Simulation summary

Compound & Space group & Case & Theory & Result \\
\hline
Mo6AgPt & Pm-3 & - & revPBE & DOS near E_F (about ±0.2 eV) 0.864 states/eV per atom \\
YScAl4N6 & Cm & biaxially strained by -1.5% in the (001) plane & PET-MAD-S 1.6 (machine-learned potential) & atomic volume 10.0 Å³ per atom \\
Cd3GaN & Pm-3m & - & PET-OMAD-S (machine-learned potential) & bulk modulus K 73 GPa \\
MoReS4 & - & sheet, +3% biaxial strain in its plane & DFT (r2SCAN) & DOS near E_F (about ±0.2 eV) 0.714 states/eV per atom; E(ε) − E(0) 16.50 meV atom⁻¹; mean in-plane 2D stress (positive = tensile) 2.496 N/m \\
DyMnAl3 & P4/mmm & - & DFT-PBE & cell parameter a 6.428 Å; lattice parameter c 6.477 Å \\
SrCaZr2O6 & P4/mmm & - & DFT (r2SCAN) & computed bandgap 3.90 eV \\
strontium zirconium oxide (SrZrO3) & R3m & - & hybrid DFT (HSE06) & computed bandgap 5.00 eV \\
BaSr3F8 & R-3m & biaxially strained by +1% in the (0001) plane & DFT-PBEsol & strain perpendicular to the (0001) plane -0.887 % \\
barium hydride iodide (BaHI) & P4/nmm & - & LDA (VWN) & directionally averaged hole effective mass (harmonic mean) 0.658 m0 \\
Fe3Pd & C2/m & - & DFT-PBEsol & computed bandgap 0.00 eV \\
TiGaAl & I41md & +1% strain applied along the [001] axis & DFT-PBEsol & atomic volume 15.3 Å³ per atom \\
InGaS2 & P-3m1 & - & optB88-vdW & lowest optical-branch frequency at the BZ center (negative for an imaginary mode) 20.04 1/cm \\